{"formula": "Mn3Fe8Si5", "sg": "Pm-3m", "xc": "r²SCAN", "largest atomic moment [μB]": 2.88, "magnetisation [T]": 0.00, "size of the spin polarisation at Fermi level [%]": 0.00, "lead of parallel spins over the best other order [meV per magnetic atom]": -29}
{"formula": "Mg6HgMnO8", "sg": "P4/mmm", "xc": "r2SCAN+U", "remark": "without scattering by spins", "lattice thermal conductivity along a at 300 K by the Boltzmann equation in r2SCAN+U [W/(m K)]": 4.30, "lattice thermal conductivity along b at 300 K by the Boltzmann equation in r2SCAN+U [W/(m K)]": 4.30, "lattice thermal conductivity along c at 300 K by the Boltzmann equation in r2SCAN+U [W/(m K)]": 2.62, "lattice thermal conductivity in its best direction at 300 K by the Boltzmann equation in r2SCAN+U [W/(m K)]": 4.30, "mean lattice thermal conductivity with one isotope of each element at 300 K by the Boltzmann equation in r2SCAN+U [W/(m K)]": 3.78}
{"formula": "BaCu₂O₂", "sg": "I4₁/amd", "case": "(110) surface plane", "xc": "r2SCAN+rVV10", "surface energy [J/m²]": 1.0}
{"formula": "Ba₃(BO₃)P", "sg": "P6₃/mmc", "case": "(101̄2) surface plane", "xc": "r²SCAN", "remark": "may be polar", "surface energy [J/m²]": 0.9}
{"formula": "K2Cr4O13", "sg": "Pc", "xc": "r²SCAN", "density [g/cm³]": 2.73, "energy above competing phases [meV/atom]": 22, "cohesive energy [eV/atom]": 4.64, "expt.": "density = 2.66 g/cm³ (X-ray density, X-ray diffraction)"}
{"formula": "Ca₂Ni₇P₄", "sg": "Pmn2₁", "case": "(010) surface plane, no spin", "xc": "r²SCAN", "surface energy [J/m²]": 1.4}
{"formula": "Hf₂NiGa₃", "sg": "R3̄m", "case": "(022̄1) surface plane, no spin", "xc": "GGA-PBEsol", "surface energy [J/m²]": 1.8}
{"formula": "Mg2GaPN4", "sg": "Pmn21", "case": "(110) surface", "xc": "r²SCAN", "surface energy [J/m²]": 1.5}
{"formula": "MgZnS2", "sg": "P-4m2", "xc": "Kwant, on bands from HSE06 with spin-orbit coupling", "remark": "or less", "peak forward tunnelling current [log₁₀ of A/cm²]": -6}
{"formula": "Ti₂Nb₃Mo₄", "sg": "P3̄m1", "case": "(112̄1) surface plane", "xc": "r2SCAN+rVV10", "work function [eV]": 4.2}
{"formula": "In₂SbAs", "sg": "I4̄2d", "xc": "r2SCAN+rVV10", "formation energy [eV per atom]": -0.3}
{"formula": "Ti₃Sn₂O₁₀", "sg": "Cmm2", "case": "(110) surface plane", "xc": "r²SCAN", "surface energy [J/m²]": 1.1}
{"formula": "Na₂MgTe₂", "sg": "Ibam", "case": "(010) surface plane", "xc": "r2SCAN+rVV10", "surface energy [J/m²]": 0.3}
{"formula": "Al₂BiSb", "sg": "P4̄m2", "xc": "HSE", "calculated least direct gap [eV]": 1.24, "calculated band gap with spin-orbit coupling [eV]": 0.78}
{"formula": "CaB₂C₂", "sg": "I4/mcm", "xc": "a photodiode's simulation (drift-diffusion, with HSE06's gap and carriers and r2SCAN+rVV10's spectrum)", "remark": "for evenly absorbed light, since the calculation absorbs none", "photodiode bandwidth [GHz]": 39.28, "saturation current density [A/cm²]": 17345.1}
{"formula": "HfTiZnN", "sg": "Cmcm", "case": "(010) surface plane", "xc": "r²SCAN", "surface energy [J/m²]": 1.7}